Calculated properties

Formula	Method	Remark	Threshold shift [V]	Added thickness [Å]	Energy per cation from its crystalline oxide [eV]
amorphous SiO2/largely crystalline HfO2 with an oxide layer of 10.9×10¹⁴ cations/cm², of which 50% are Be and 50% are Nb	DFT-r2SCAN	a learned potential made the glass; this method failed its lab check	-0.128	3.332	0.252
amorphous SiO2/largely crystalline HfO2 with an oxide layer of 75% Nd and 25% Mo	DFT-r2SCAN	a learned potential made the glass	-0.444	3.155	-0.386
a-SiO2/largely crystalline HfO2 with a dipole layer of mixed oxide, 75% Zr plus 25% Ti	DFT-r2SCAN	a learned potential made the glass	-0.047	2.596	0.326
a-SiO2/largely crystalline HfO2 with a dipole layer of mixed oxide, 75% Gd plus 25% Ba	DFT-r2SCAN	a learned potential made the glass	-0.857	2.763	-0.514
a-SiO2/largely crystalline HfO2 with a dipole layer of mixed oxide, 50% Ce plus 50% Nb	DFT-r2SCAN	a learned potential made the glass	-0.477	3.208	0.270
amorphous SiO2/largely crystalline HfO2 with an oxide layer of 50% La and 50% Sm	DFT-r2SCAN	a learned potential made the glass	-0.546	2.866	-0.358
amorphous SiO2/largely crystalline HfO2 with an oxide layer of 75% Nb and 25% B	DFT-r2SCAN	a learned potential made the glass	-0.247	3.069	0.024
a-SiO2/largely crystalline HfO2 with a dipole layer of mixed oxide, 75% Eu plus 25% Rb	DFT-r2SCAN	a learned potential made the glass	-0.809	2.789	-0.622